Calculated properties

The etch step (*O)Si(CH3)3 + HF(g) + NH3(g) → (*O)SiF(CH3)2 + CH4(g) + NH3(g) (HF replacing CH3, with NH3 as the proton's relay) on (101) surface of α-cristobalite SiO2 bearing 2.4 trimethylsiloxy and 2.4 OH groups per nm² (1.63 nm² slab cell) was studied in r²SCAN+rVV10, where its bond distance of the new Si–F bond in the final state equals 1.60 Å.